According to HSE, substitutional Os on the Ge site in rutile germania in P4_2/mnm (charge +1, spin 3/2, about D2h symmetry, nucleus: Os with 6 O at 1.93 to 1.94 Å, part of the defect and with the most spin) (remark: transition-metal guests' couplings missed their lab check; the ground state is unsure; much of the isotropic part may be the PAW potential's error; the PAW potential made test molecules' isotropic parts too large; the orbital term is left out, and may be large; the isotropic part lacks core polarization; in a test radical the isotropic part was over 25% off the all-electron value) has a principal ¹⁸⁹Os hyperfine coupling constant (smallest in magnitude) of -285 MHz, a ¹⁸⁹Os A-tensor principal component (middle by magnitude) of -294 MHz and a largest-magnitude principal value of the ¹⁸⁹Os hyperfine tensor of -295 MHz.